Calculations on aluminum at the cadmium position in rhombohedral MgCdHg2Te4 [R3m, rhombohedral] (1 in 4) with hybrid DFT (HSE06) yield a theoretical largest energy gap near the Fermi level of 0.511 eV and a theoretical HOMO-LUMO energy gap ΔE_HL of 0.000 eV.

With DFT (r2SCAN), we obtain for monoclinic Sr6LiMgIn4 [C2/m, monoclinic] a ΔE_f of -0.4 eV per atom.

Calculations on a (11-20) surface slab of In2CoNiSb2 (about 9 Å thick ({110} on the underlying cubic axes)) with DFT (PBEsol) yield an electronic density of states near the Fermi level (within about 0.2 eV) of 0.627 states/eV per atom.

Calculations on the tetragonal CaY2As2(100) surface [P4/mbm, tetragonal] (11.6 Å film) with hybrid DFT (HSE06) (remark: doubtful: this k-mesh is coarse for a metal) yield a work function φ of 3.6 eV.

Calculations on the (11-20) surface of Mg2NiO3 [P-3m1] (4.5 Å film) with PBEsol+DMFT (remark: doubtful: the result may owe much to the strain of another method's geometry) yield a theoretical VBM–CBM gap of 1.9 eV.

Calculations on the (11-20) surface of hexagonal LiO (lithium peroxide) [P-6m2, hexagonal] (6.2 Å film) with hybrid DFT (HSE06) yield an electron affinity (EA) of 0.9 eV.

Calculations on the (10-10) surface of rhombohedral KBr3 (potassium tribromide) [R-3m, rhombohedral] (10.7 Å film) with HISS yield a VBM depth below vacuum of 7.3 eV.

Calculations on neutral antisite sulfur on the selenium sublattice (site 1 of 7) in triclinic ZrSn3SSe7 [P1, triclinic] (24-atom cell) with N12 yield a theoretical HOMO-LUMO energy gap ΔE_HL of 0.000 eV.

Calculations on a neutral missing chlorine atom (site 1 of 2) in rhombohedral Na2PbCdCl6 [R3, rhombohedral] (30-atom cell) with hybrid DFT (HSE06) yield a theoretical largest energy gap near the Fermi level of 2.983 eV, a theoretical HOMO-LUMO energy gap ΔE_HL of 1.035 eV, a total spin moment per cell of 1 μB and a largest local magnetic moment (spin contribution) of 0.282 μB.

With DFT (r2SCAN), we obtain for the monoclinic Ba4AgGe(001) surface [C2/c, monoclinic] (9.2 Å film) a nearest-neighbor distance averaged over all atoms of 3.308 Å, a geometric slab thickness excluding atomic radii of 7.976 Å and a shortest interatomic distance d_min of 3.202 Å.

With r²SCAN+D3(BJ), we obtain for orthorhombic TaMoWReSe8 [Pmm2, orthorhombic] (remark: doubtful: the cells may be in different spin or electronic states, so their differences needn't come from the stated change) a bulk elastic modulus of 51 GPa.

Calculations on a neutral missing indium atom (site 2 of 2) in orthorhombic In2AlSb3 [Pmmn, orthorhombic] (24-atom cell, from the pure elements) with DFT (PBEsol) yield an energy of formation of 0.8 eV.